Simulation summary

With r2SCAN, we obtain for hexagonal Ba₂SrF₆ [P6̄2m] a volumetric mass density of 5.32 g/cm3, an energy relative to the most stable decomposition products of 27 meV/atom and an energy of cohesion of 5.41 eV atom⁻¹.
With r2SCAN, we obtain for orthorhombic Fe₂NiB [Pnma] a volumetric mass density of 7.70 g/cm3, an energy relative to the most stable decomposition products of 72 meV/atom, an energy of cohesion of 5.19 eV atom⁻¹ and a total density of states (TDOS) at EF of 0.50 per eV per atom.
With r²SCAN+U, we obtain for orthorhombic NiCoFeO₄ [Imma] a volumetric mass density of 5.50 g/cm3 and an energy relative to the most stable decomposition products of 41 meV/atom.
Calculations on monoclinic Cs₂BeSiO₄ [Cm] with r²SCAN+rVV10 yield a volumetric mass density of 4.29 g/cm3, an energy relative to the most stable decomposition products of 38 meV/atom and an energy of cohesion of 5.34 eV atom⁻¹.
With r2SCAN, we obtain for monoclinic CeZrAs₄ [P2₁/m] a volumetric mass density of 7.00 g/cm3, an energy relative to the most stable decomposition products of 35 meV/atom, an energy of cohesion of 4.55 eV atom⁻¹ and a total density of states (TDOS) at EF of 0.20 per eV per atom.
Calculations on hexagonal NpCoP [P6̄m2] with r2SCAN yield a volumetric mass density of 10.54 g/cm3, an energy relative to the most stable decomposition products of 71 meV/atom, an energy of cohesion of 5.07 eV atom⁻¹ and a total density of states (TDOS) at EF of 0.77 per eV per atom.
With PBEsol, we obtain for tetragonal LiFeP [P4/nmm] a volumetric mass density of 4.02 g/cm3 and a total density of states (TDOS) at EF of 0.51 per eV per atom.
Calculations on tetragonal LuIr₄B₄ [P4₂/nmc] with r2SCAN yield a volumetric mass density of 15.44 g/cm3, an energy relative to the most stable decomposition products of 52 meV/atom, an energy of cohesion of 6.92 eV atom⁻¹ and a total density of states (TDOS) at EF of 0.37 per eV per atom.